Calculations on one impact of a neutral 25 eV O atom on rearranged amorphous Si3N4 with NH2 and NH groups (at normal incidence, lateral offsets 1.12 Å from N (4.2 Å down from the top) and 0.41 Å from Si (5.2 Å down from the top), surface at 0 K) with r2SCAN molecular dynamics (remark: one trajectory, not a mean; a learned potential made the glass) yield a maximum depth d_max of O below the topmost host atom (negative above it) of 4.83 Å, a minimum projectile–H distance along the trajectory of 1.50 Å, a minimum projectile–N distance along the trajectory of 1.20 Å, a minimum projectile–Si distance along the trajectory of 1.15 Å, a maximum Si recoil energy in the slab of 12.55 eV and a maximum N recoil energy in the slab of 2.53 eV.